Calculated properties

We ran SevenNet-l3i5 (machine-learned potential) on Hf5Cd in P4/mmm (+2% uniaxial strain along [100], other dimensions held) and found that its minimum optical phonon frequency ω_min at the Γ point (imaginary modes negative) is 37.91 cm-1.
When monoclinic Ga4SnO8 in #12 is calculated with GGA-PBEsol, the Debye temperature Θ_D from the average sound velocity is 500.6 K.
When rhombohedral MgHg3SeTe3 in #160 (-1.6% (0001) biaxial strain) is calculated with r2SCAN meta-GGA, the energy difference ΔE with respect to the unstrained lattice is 3.990 meV per atom and the half-trace of the in-plane stress tensor (compression negative) is -1.200 GPa.
We ran r2SCAN meta-GGA on rhombohedral Ga4NAs2P in #160 and found that its calculated band gap E_g is 0.0 eV.